Calculated properties

r2SCAN+U gives NaCu₃Mg₂Ru₂O₁₂ (Pn3̄, cubic) a largest atom-resolved magnetic moment of 1.28 μ_B, a magnetisation μ0M of 0.00 T and an energy of the lowest non-ferromagnetic order relative to the ferromagnetic state of -63.5 meV per magnetic atom.